formula & functional & remark & reaction enthalpy at 298 K [kJ/mol] \\
\hline
the gas-phase protolysis WCl6 + (CH3)3CNH2 → W((CH3)3CNH)Cl5 + HCl & PBE0-D3(BJ)//ωB97X-D3(BJ) & the same calculation in ωB97M-V missed its lab check on transition metals' reaction enthalpies & -9.1 \\